Computed values

| Formula | Space group | System | Method | Remark | Result |
|---|---|---|---|---|---|
| the reaction MoO(N(CH3)2)* → MoO* + N(CH3)2* on Mo(111) | - | - | harmonic transition-state theory on optB88-vdW//rev-vdW-DF2 | the same calculation in rev-vdW-DF2 missed its lab check on barriers | lg(k_fwd/s⁻¹) at 200 °C 6.9; lg(k_fwd/s⁻¹) at 300 °C 8.0; lg(k_fwd/s⁻¹) at 400 °C 8.8; common logarithm of the rate constant of the back reaction in s⁻¹ per site, at 300 °C and unit coverages 10.3 |
| threefold-coordinated Si with two C and one N neighbours and an unpaired dangling bond, near the nitrided SiO2/4H-SiC(11-20) interface | - | 0.6 Å into the 4H-SiC from interface 1, total charge 0, reaction: Si• + NH3 → Si-NH2 + H | DFT (r2SCAN) | one path at one site in one model; the bonds that change differ from those named; not checked against measurements | E_a (forward) 1.24 eV; reverse energy barrier 0.24 eV; energy change of the reaction (products minus reactants) 0.99 eV |
| wurtzite AlN | P63mc | Mg on Al's site, charge 0, spin 1/2, about C3v symmetry, nucleus: Al with 4 N at 1.87 to 1.91 Å, 1.91 Å from the atom with the most spin, mean of 3 alike | r²SCAN on HSE06 geometries | the isotropic part lacks core polarization | isotropic ²⁷Al HFCC -22.5 MHz; axial hyperfine coupling constant b of ²⁷Al with A∥ = a + 2b 0.70 MHz |
| CH3O/Ru(10-15) | - | periodic surface cell of 1.35 square nanometres | rev-vdW-DF2 | - | average formation energy per adsorbate at a coverage of 0.7 nm⁻², relative to gas-phase CH4, H2O and H2 -0.03 eV; average formation energy per adsorbate at a coverage of 3.0 nm⁻², relative to gas-phase CH4, H2O and H2 -0.02 eV; average formation energy per adsorbate at a coverage of 4.4 nm⁻², relative to gas-phase CH4, H2O and H2 0.14 eV; average formation energy per adsorbate at a coverage of 5.9 nm⁻², relative to gas-phase CH4, H2O and H2 0.22 eV; average formation energy per adsorbate at a coverage of 6.6 nm⁻², relative to gas-phase CH4, H2O and H2 0.30 eV; average formation energy per adsorbate at a coverage of 8.9 nm⁻², relative to gas-phase CH4, H2O and H2 0.49 eV |
| disordered RuO2 layer on Ru(0001), with 3.8 OH per nm² (a model of ruthenium's native oxide) | - | reaction H2 → H* + H*, 1.57 nm² cell, gas at 10 Pa | transition-state theory on r²SCAN+rVV10 | this method missed its lab check on barriers; one patch of a glass that a learned potential made; the product can fall back, so it assumes a further step that takes 1 s; with estimated vibrations | base-10 logarithm of the per-site net rate in s⁻¹ at 150 °C, assuming no competing reactions -3.3; base-10 logarithm of the per-site net rate in s⁻¹ at 250 °C, assuming no competing reactions -5.0; base-10 logarithm of the per-site net rate in s⁻¹ at 350 °C, assuming no competing reactions -6.1; base-10 logarithm of the per-site net rate in s⁻¹ at 450 °C, assuming no competing reactions -6.9 |
| reaction 2 [IrCl3]2(g) + 18 SiH2I2(g) → Ir4Si5(s) + 9 SiI4(g) + 4 SiHCl3(g) + 16 H2(g) | - | - | rev-vdW-DF2 | this method missed its lab check, putting depositions too far uphill | ΔE_el for the reaction -24.07 eV; Gibbs reaction energy at 200 °C, all gases at 1 bar each -27.32 eV; Gibbs reaction energy at 300 °C, all gases at 1 bar each -27.89 eV; Gibbs reaction energy at 400 °C, all gases at 1 bar each -28.50 eV |
| ruthenium interstitial in amorphous WN | - | relaxation started from the biggest holes in the network, averaged over sites | RPBE on r²SCAN geometries | the same calculation in r2SCAN missed its lab check; a learned potential made the glass; single hops understate the barrier to diffusion | lowest hopping barrier (single jump) 1.38 eV; saddle-point solution energy of the lowest-barrier hop vs. bulk Ru 2.37 eV |
| vacant O site near the boundary between non-crystalline SiO2 and non-crystalline InGaZnO4 (model 2) | - | 5.3 Å into the amorphous SiO2 from interface 2, total charge +1, reaction: among the atoms of Si-H-Si, a step that breaks O-Si and Si-H and forms Si-Si and O-H | HISS | one path at one site in one model; a more direct path may be much lower; an end point may not be fully relaxed; may include a change elsewhere in the stack; more than one step, with one saddle converged; the products have a lower arrangement; not checked against measurements | reverse energy barrier 1.70 eV |
| the reaction CH3C(CH2)NH2* → CH2C(CH2)NH2* + H* on Si-terminated NiSi2(111) | - | - | RPBE//rev-vdW-DF2 | not checked against measurements | energy of reaction with all species adsorbed separately -0.12 eV |
| bare CoSi2(111), ending in a Si-Co-Si trilayer | - | C atom (bonded to 3 H and C; one of 2 alike) of intact adsorbed SiH3(NEt2), coverage 0.91 per nm² | r²SCAN ΔSCF on r²SCAN+rVV10 geometries | not checked against measurements; at best metastable, as a reacted form is lower | core-level C 1s binding-energy shift (relative to C bonded to 3 H and C in gaseous SiH3(NEt2), after adding the adsorbate-free surface's work function) -0.38 eV; initial-state part of the C 1s shift (relative to C bonded to 3 H and C in gaseous SiH3(NEt2), after adding the adsorbate-free surface's work function) 1.45 eV; final-state (screening) part of the C 1s shift (relative to C bonded to 3 H and C in gaseous SiH3(NEt2), after adding the adsorbate-free surface's work function) -1.83 eV |
| an O vacancy near the interface of monoclinic HfO2(001) on amorphous SiO2 | - | 3.5 Å into the amorphous SiO2 from interface 2, at a site bonded to 2 Si | DFT (r2SCAN) | one site in one model; a metastable level in HSE06; the same calculation in HSE06 missed its lab check | E(+1/0) − E_v, m-HfO2 0.46 eV |
| Si(111) with every atop Si site capped by one H atom | - | ordered monolayer of the alkene C6H12 (Si-H* + R-CH=CH2 → Si-CH2CH2R*, R = butyl), molecular coverage 5.21 nm⁻², 2 per periodic cell | rev-vdW-DF2 | not checked against measurements | monolayer formation energy per molecule from the uncoated substrate and the vapor (negative values favorable) -1.35 eV; ΔE_rxn per unit area (vs uncoated surface + gas, negative if exothermic) -7.0 eV/nm² |
| Si0.5Ge0.5(100)-(2×1), with one H on each dimer atom, then modified (added HCl: 0.8 per nm²) | - | recoil ejection of SiH2 from the surface, kick along the outward normal to the group SiH2 as a whole, which has 2 Si-Si bonds to the surface and whose Si lies 1.84 Å below the highest atom, 1.22 nm² cell at 0 K, one trajectory after a recoil of 6.202 eV | r²SCAN molecular dynamics | - | largest slab-atom displacement at the moment the ejected SiH2 comes clear 0.63 Å |
| amorphous Al2O3 with 7.2 OH/nm² | - | reaction [C5H7O2]* + Mo(PhEt)2 → [C5H7O2]Mo(PhEt)* + PhEt (Mo(PhEt)2 = bis(ethylbenzene)molybdenum) at a full inhibitor layer of acetylacetone (enol) (bound by Hacac + OH* → C5H7O2* + H2O; 3.6 per nm²), lateral cell area 1.11 nm², under 10 Pa of gas | transition-state theory on rev-vdW-DF2//r²SCAN+rVV10 | not checked against measurements; from a constrained structure, not a true saddle; one patch of a glass that a learned potential made; the slab has a lower form; the top may be a constrained point on the way into the layer; the true top may be higher; with estimated vibrations | log10 of the reactive sticking probability at 250 °C -23.7 |
| amorphous indium gallium oxide with an atomic In:Ga ratio of 2:1 | - | O atom (bonded to 2 In and 1 Ga; 3.39 Å from the defect) at an O vacancy holding one H (charge +1; as H on metal; the missing O was bonded to 1 In and 2 Ga; nearest metals Ga at 2.1 Å, Ga at 2.5 Å, In at 3.1 Å, Ga at 3.2 Å and Ga at 3.6 Å) | HSE06 on r²SCAN geometries | such values missed their lab check; a learned potential made the glass | C_Q(¹⁷O) 5.61 MHz |
| tetragonal (P42/nmc) phase of ZrO2 doped with La on 12.5% of cation sites, with 3.12% of the O sites vacant for charge compensation | - | σ = 0, single SQS configuration, Zr28La4O62 | HSE06 on r²SCAN+rVV10 geometries | not checked against measurements | calculated E_gap (counting any defect levels) 5.45 eV |
| polar orthorhombic (Pca21) ZrO2 with Ce on 6.25% of the cation sites | - | (001) film at -1% biaxial strain, one quasi-random Zr30Ce2O64 cell, lowest unconstrained path found for polarization reversal in 32 formula units | DFT-LDA | not checked against measurements | polarisation switching barrier 24.0 meV per formula unit |
| cleavage of the Si–Si bond in the Si cluster model SiH2(SiH3)-SiH3 by aqueous HF2⁻ | - | explicit solvation by 3 further H2O, 1 mol dm⁻³ etchant, associative mechanism as an alternative to the lowest route found | ωB97M-V/C-PCM//B3LYP-D4 | this method missed its lab check | overall free-energy barrier ΔG‡ (25 °C, largest climb from the reactants or any earlier minimum) 111.5 kJ/mol |
| Zr in place of Hf at the 180° domain wall on (110) in polar orthorhombic (Pca21) Hf0.5Zr0.5O2 | - | with the tetragonal pattern reversed and the polar layers in register, cations ordered in planes that alternate along c, charge 0, defect at (0.5, 0.5, 0) of the non-polar parent's cell, one defect per 74 Å² of wall | r²SCAN on r²SCAN+rVV10 geometries | not checked against measurements | binding energy of the defect to the domain wall, positive for attraction 0.025 eV; unsigned energy difference of the defect between the two domains 0.001 eV |
| Al2O3 film on (0001)-oriented 4H-SiC | - | Si atom (bonded to 4 C at 1.88 to 1.89 Å; 5.8 Å into the 4H-SiC from the interface at the Si face (0001) of 4H-SiC) in a stack | HSE06 ΔSCF | atoms' shifts narrowly missed their lab check; one small model of the interface; the frozen core made Si's shifts 12% too large in test molecules | core-level shift (CLS) of Si 2p from its mean binding energy at interior sites of the 4H-SiC 0.00 eV |
| amorphous In-Ga-Zn oxide (In:Ga:Zn = 4:1:1) | - | O atom (bonded to 3 In; 1.64 Å from the defect) at interstitial H (charge +1; as a hydroxyl; nearest metals Zn at 2.4 Å, In at 2.5 Å, In at 2.6 Å, In at 2.7 Å and In at 2.7 Å) | DFT (r2SCAN) | such values missed their lab check; a learned potential made the glass; the sign means little, as η is near 1 | C_Q(¹⁷O) 1.31 MHz; EFG asymmetry parameter η 0.95 |
| reaction Al(acac)(CH3)2* → Al(acac)(CH3)* + CH3* on Al/Ir-terminated IrAl(110) | - | acac: acetylacetonate | harmonic transition-state theory on RPBE//rev-vdW-DF2 | - | common logarithm of the rate constant of the back reaction in s⁻¹ per site, at 300 °C and unit coverages 3.2; log10 of the reactive uptake coefficient per gas-surface collision at T = 300 °C -15.6 |
| bare TiN(100) | - | reaction Hf(MeCp)2Me(OMe) → Hf(MeCp)2Me* + OMe* (Hf(MeCp)2Me(OMe) = methoxo(methyl)bis(methylcyclopentadienyl)hafnium), 1.16 nm² cell, gas at 10 Pa | transition-state theory on r²SCAN+rVV10 | this method missed its lab check on sticking probabilities; with estimated vibrations | base-10 logarithm of the Arrhenius A factor for reaction from the adsorbed precursor state in s⁻¹ at 250 °C 12.5; log k (base 10, k in s⁻¹) for the surface reaction from the adsorbed state at 250 °C 3.1 |
| α-quartz SiO2 | P3221 | Hf on Si's site next to a vacancy of O, charge +1, spin 1/2, about C1 symmetry, nucleus: O with 2 Si at 1.58 to 1.64 Å, 1.58 Å from the atom with the most spin | hybrid DFT (HSE06) | this charge is never the stable one | a_iso(¹⁷O) -34.9 MHz; anisotropic ¹⁷O hyperfine coupling constant b (A∥ = a + 2b) -11.9 MHz; ¹⁷O quadrupolar coupling constant C_Q -5.31 MHz; EFG asymmetry parameter η 0.38; Voronoi atomic spin population ρ 0.072 electrons; s-orbital spin population in the atom's PAW sphere 0.004 electrons |
| bond cleavage in MoO2(NH3)Br* yielding MoO2(NH3)* and Br* on the Mo/N-terminated (001) facet of β-phase Mo2N | - | - | rev-vdW-DF2 | this method puts whole depositions too far uphill | energy of reaction with all species adsorbed separately -0.53 eV |
| CH3CNHC* on Rh(111) | - | - | r²SCAN+rVV10//rev-vdW-DF2 | the same calculation in rev-vdW-DF2 missed its lab check; the slab's lower magnetic state isn't used | formation energy relative to CH4(g), NH3(g) and H2(g) 3.46 eV |
| m-ZrO2(001) surface hydroxylated with 7.5 bridge-bonded OH per nm² | - | reaction O-H* + AlEt3 → O-AlEt2* + C2H6 (first ligand exchange), 1.07 nm² simulation cell | RPBE//r²SCAN+rVV10 | r2SCAN+rVV10 missed its lab check on barriers | transition-state energy relative to the adsorbed state 0.17 eV; TS energy vs. separated reactants 0.35 eV; E_b,rev referenced to the adsorbed products 1.51 eV; max(E_j − E_i) over all states i and later states j of the reaction path, including the desorbed state 0.35 eV |
| conversion of surface-bound cyclo[C(CH2)CHCHCHCH] to cyclo[C(CH)CHCHCHCH] by O adatoms, with OH* as co-product, on Ir(111) | - | - | optB88-vdW//rev-vdW-DF2 | the same calculation in rev-vdW-DF2 missed its lab check | activation barrier with respect to the separately adsorbed reactants 1.60 eV |
| strontium–yttrium neutral-atom pair in isolation | - | lowest electronic state found, positive when Y carries the partial positive charge | scalar-relativistic r²SCAN | - | dipole moment at a separation of 0.7 Å -0.35 D; dipole moment at a separation of 0.8 Å -0.34 D; dipole moment at a separation of 0.9 Å -0.24 D; dipole moment at a separation of 1 Å -0.10 D; dipole moment at a separation of 1.1 Å -0.28 D; dipole moment at a separation of 1.2 Å -0.17 D |
| gaseous BiI3 | - | from the crystal with space group R-3, 2 formula units per primitive cell | rev-vdW-DF2 | - | magnitude of the molecular dipole 2.45 D; minimum harmonic wave number 44 1/cm |
| S-covered Al(111) at a coverage of 14.5 S atoms/nm², starting from the clean surface | - | reaction H2S(g) → S(surface) + H2(g), in-plane supercell area: 0.83 nm2 | rev-vdW-DF2//r²SCAN+rVV10 | r2SCAN+rVV10 missed its lab check; a rebuilt layer, which a real surface needn't reach | mean energy change of the reaction on going from zero to this coverage -1.82 eV |
| wurtzite-structure AlN with 33.3% of its cation sites occupied by La | - | (0001) epitaxial film, -1% biaxial strain, alloy modeled by one Al32La16N48 SQS | r²SCAN+rVV10 | not checked against measurements | c-axis longitudinal speed of sound under open-circuit conditions 7.12 km/s |